Calculations on orthorhombic PbSr₃F₈ (Cmmm) with HSE06@PBE yield a computed minimum vertical band gap of 6.674 eV.